Compound  Symmetry  Method  Result
intermetallic TiV4Ga  Cmmm  DFT-r2SCAN  d ln μ/d ln V of the magnetic moment μ 4.02; bulk modulus 124 GPa
La7NBr12  R-3  DFT-HSE06  calculated energy gap 0.0 eV
intermetallic FeCo6  R-3  DFT-r2SCAN  Fe local moment 2.91 μB; Co local moment 2.05 μB
Sn3Sb4  P-43m  r2SCAN+rVV10  tin electric field gradient (Vzz) 1.24 ×10²¹ V/m²; η of the EFG at Sn 0.00; antimony electric field gradient (Vzz) -7.61 ×10²¹ V/m²; η of the EFG at Sb 0.00; magnitude of CQ(Sb) 99.9 MHz; maximum antimony nuclear quadrupole resonance (NQR) frequency 30.0 MHz
CaAc2Si2  P4/mbm  DFT-r2SCAN  bulk resistivity times mean free path along the axis where the product is largest 53.9 ×10⁻¹⁶ Ω m²
intermetallic LaCu5Zn7  Imm2  DFT-r2SCAN  Bader partial charge averaged over La sites 1.42 e; Bader partial charge averaged over Cu sites -0.28 e; Bader partial charge averaged over Zn sites -0.01 e
CoZnTeO6  P-31c  r2SCAN+U  electron band mass 6.40 m0
MnTlSeF2  P4/mmm  DFT-r2SCAN  L* (CIELAB colour) 68; a* coordinate in CIELAB color space -4; b* coordinate in CIELAB colour space -14; chroma C* 15